Simulation summary

We ran PBEsol on Ni2Pt (space group P-3m1) and found that its volume is 12 Å³ per atom. We ran PET-OMat-S (machine-learned potential) on Ti3Mo2Ni (space group P4/mmm) and found that its bulk modulus is 159 GPa. When ordered Cd0.2Zn0.8S0.2Se0.8 (space group I-4m2, tetragonal) is calculated with WC, the volume is 23 Å³ per atom. When Cr3VCN (space group Imm2, orthorhombic) is calculated with HSE06, the calculated band gap is 0.0 eV. We ran PBEsol on LuIn2GaO6 (space group P-6m2) and found that its shear modulus (Hill average) is 56.14 GPa, its Young's modulus (Hill average) is 151.1 GPa, its elastic constant C11 is 245.9 GPa, its elastic constant C12 is 163.0 GPa and its elastic constant C13 is 105.2 GPa. When BaScSi (space group P4/nmm, tetragonal) is calculated with mBEEF, the density of states within about 0.2 eV of the Fermi level is 0.939 states/eV per atom. We ran LDA on La2YRu3Si6 (space group C2/m) and found that its density of states within about 0.4 eV of the Fermi level is 0.611 states/eV per atom. When Na2LiTl2Br5 (space group C2/m, monoclinic) is calculated with PET-MAD-S 1.6 (machine-learned potential), the elastic Debye temperature is 141.9 K.